Computed values

(11-20)-oriented YAgAl$_4$Ge$_2$ surface (R-3m, #166), 8.4 Å film / r²SCAN / average nearest-neighbour interatomic distance: 2.593 Å / z$_{max}$ − z$_{min}$ of the slab's atomic positions: 6.573 Å / minimum distance between any two atoms: 2.506 Å
(010)-oriented anticotunnite Li$_2$O surface, 6.2 Å film / HSE / average nearest-neighbour interatomic distance: 1.848 Å / z$_{max}$ − z$_{min}$ of the slab's atomic positions: 5.192 Å / minimum distance between any two atoms: 1.822 Å
Zr2WVC4 (R3m), (11-20) surface, 4.7 Å film / r²SCAN / average nearest-neighbour interatomic distance: 2.097 Å / z$_{max}$ − z$_{min}$ of the slab's atomic positions: 3.274 Å / minimum distance between any two atoms: 1.963 Å
(101)-oriented V$_5$S$_4$ surface (I4/m, #87), 11.8 Å film / r²SCAN / average nearest-neighbour interatomic distance: 2.317 Å / z$_{max}$ − z$_{min}$ of the slab's atomic positions: 10.66 Å / minimum distance between any two atoms: 2.207 Å
(010)-oriented MoPt$_5$ surface (Cmmm, #65), 17.7 Å film / r²SCAN / average nearest-neighbour interatomic distance: 2.715 Å / z$_{max}$ − z$_{min}$ of the slab's atomic positions: 15.59 Å / minimum distance between any two atoms: 2.684 Å
(0001)-oriented alpha-Ga$_2$O$_3$ surface (R-3c, #167), 6.7 Å film / r²SCAN / average nearest-neighbour interatomic distance: 1.865 Å / z$_{max}$ − z$_{min}$ of the slab's atomic positions: 4.559 Å / minimum distance between any two atoms: 1.779 Å
(110)-oriented Sc$_5$Co$_4$Ga surface (P4/mmm, #123), 6.6 Å film / r²SCAN / average nearest-neighbour interatomic distance: 2.674 Å / z$_{max}$ − z$_{min}$ of the slab's atomic positions: 4.695 Å / minimum distance between any two atoms: 2.577 Å
Ta3GeSi5, (001) film, about 13 Å thick ({0001} on the underlying hexagonal axes), with Pt for the outermost Si / GGA-PBEsol / average nearest-neighbour interatomic distance: 2.601 Å / z$_{max}$ − z$_{min}$ of the atomic positions: 11.39 Å / distance from a substituted site to the nearest host atom in the film: 2.662 Å